hexagonal AuAgTl₂Te₂ (P6̄m2) | r2SCAN+rVV10 | electrons per atom (filled shells, Tl 6s): 1.9 | band centre from the Fermi level (filled shells, Tl 6s): -5.30 eV | electrons per atom (filled shells, Tl 6p): 1.2 | electrons per atom (filled shells, Ag 4d): 9.8 | band centre from the Fermi level (filled shells, Ag 4d): -4.63 eV | electrons per atom (filled shells, Au 5d): 9.7
orthorhombic SnZn₂ (Cmcm) | r²SCAN | interband ε2 (3 eV): 10 | interband ε2 (5 eV): 2.0
tetragonal Mn₂SrAsP (I4mm) | r²SCAN | electrons per atom (filled shells, P 3p): 4.5 | band centre from the valence band top (filled shells, P 3p): -3.23 eV
LiHfCoSn (F-43m) | r²SCAN | energy of formation: -0.4 eV/atom